{"compound": "wurtzite AlN alloyed with Ca and Zr at 16.7% and 16.7% of the cation sites, respectively", "system": "(0001) film at -1% biaxial strain, one quasi-random Al32Ca8Zr8N48 cell, lowest unconstrained path found for polarization reversal in 48 formula units", "method": "DFT-LDA", "remark": "not checked against measurements", "switching barrier [meV per formula unit]": 30.2}
{"compound": "SiH3N(CH3)2* → N(CH3)2* + SiH3* over CoSi(100) terminated by Co and Si, CH2CHCH2 precoverage 3.4 nm⁻²", "system": "1.17 nm² cell", "method": "RPBE//rev-vdW-DF2", "remark": "the layer rearranges into a higher form than its reference, and a lower one may exist; only an estimate, as no saddle converged", "energy of the transition state relative to the gas-phase reactant [eV]": 2.80, "energy of the transition state less that on the clean surface, both relative to the gas [eV]": 2.55}
{"compound": "W", "space_group": "Im-3m", "system": "randomly placed Cu atoms on W sites, 12.0 per 100 lattice sites", "method": "DFT (PBEsol)", "density of states at the Fermi level [states/(eV atom)]": 0.53}
{"compound": "a-SiBCN containing 8 at.% H (Si28B24N54C8H10 cell)", "system": "reaction B-N + CH3OH → B-OCH3 + H-N of one molecule with one B-N bond, at one 1.46 Å bond picked for a low transition state, with the attacked B bonded to 2 N and 1 C, and the leaving N to 1 B and 2 Si at angles of 109° and 114° to the bond", "method": "rev-vdW-DF2 on r2SCAN+rVV10 geometries", "remark": "the same calculation in r2SCAN+rVV10 missed its lab check on reaction energies; the glass is a bond-switching model; this glass's gap and easiest reactions may be those of defects; the attacked bond doesn't fully break", "reaction energy (from the free gas and the empty glass, negative if favourable) [eV]": -0.85}